Simulation summary

Calculations on the (110) surface of Al2Ge2O7 (C2/c) with DFT-r2SCAN yield a surface energy γ of 1.28 J m-2.
Calculations on Ni₃MnFeGaO₈ (R3m, No. 160) with r²SCAN+U yield a spin-spiral energy gain over the lowest collinear state of 0.0 meV per magnetic atom, a twist rate of the spin spiral of 0 ° per nm, a canting angle from collinear alignment of the spin spiral's closest spins that rotate relative to each other of 0.00 deg and a fraction of the spin-twist energy cost canceled by competing exchange interactions of 35 %.
Calculations on NiRhTe4 (P21/c) with DFT-r2SCAN yield a G of 50 GPa and a Young's modulus of 124 GPa.
With DFT-r2SCAN, we obtain for MnFe₂Zn (P4/mmm, No. 123) a highest magnetic moment on any atom of 3.48 μB, a spontaneous magnetization of 2.01 T, a magnitude of the spin polarization at the Fermi level of 70 % and an energy gain of the FM state over the most stable alternative spin configuration of 24 meV per magnetic atom.